First-principles data

crystal  symmetry  system  method  remark  lowest resonant phonon-scattering frequency (sharp or broad, from the scattering phase shifts) [THz]
GaInZnO4  R3m, no. 160  point defect Cr_In, ordered model, neutral, 3 unpaired electrons  r2SCAN + T-matrix  not checked against measurements; leaves out scattering by the defect's spin or reorientation; the real, disordered material conducts heat much less well  4.1
4H-SiC  -  point defect Pt_C, 4H polytype, quasi-cubic (k) C site, charge +2  r2SCAN + T-matrix  not checked against measurements; the defect's scattering is probably a little low; a charged defect's resonance can depend on the cell's size  1.8